Computed values

crystal	space group	system	theory	energy relative to the R-3m order with 14% unlike pairs [meV/atom]
In3 N7 Sc4	R-3m	R-3m-ordered, unlike-pair fraction 29%	DFT (PBE)	8.861